Computed values

r²SCAN gives Li2AgIn8 [P4/mmm] a shortest Ag–In distance of 2.86 Å, a minimum In–In interatomic distance of 3.12 Å and a shortest Li–In distance of 3.15 Å.
r2SCAN+rVV10 gives C12H9FOS2 [P21] a shortest C–H distance of 1.08 Å, a shortest C–O distance of 1.24 Å, a shortest C–F distance of 1.35 Å, a minimum C–C interatomic distance of 1.36 Å and a shortest C–S distance of 1.72 Å.
r2SCAN+rVV10 predicts that tetragonal Tl2CuPSe4 [#82] has a shortest P–Se distance of 2.25 Å, a shortest Cu–Se distance of 2.39 Å and a shortest Tl–Se distance of 3.20 Å.
r²SCAN gives rhombohedral LaPt3 [#166] a minimum Pt–Pt interatomic distance of 2.71 Å and a shortest La–Pt distance of 3.11 Å.
r²SCAN gives trigonal PbAcTaO6 [#163] a shortest Ta–O distance of 2.00 Å, a shortest Pb–O distance of 2.17 Å and a shortest Ac–O distance of 2.56 Å.
r2SCAN+U gives KNa2PuI6 [R3] a shortest Pu–I distance of 3.13 Å, a shortest Na–I distance of 3.18 Å and a shortest K–I distance of 3.44 Å.
r2SCAN+rVV10 predicts that tetragonal RbSrBrCl2 [#127] has a shortest Sr–Cl distance of 2.83 Å, a shortest Sr–Br distance of 2.99 Å and a shortest Rb–Cl distance of 3.48 Å.
r2SCAN+rVV10 gives monoclinic Th2IrI2 [#12] a shortest Th–Ir distance of 2.82 Å and a shortest Th–I distance of 3.34 Å.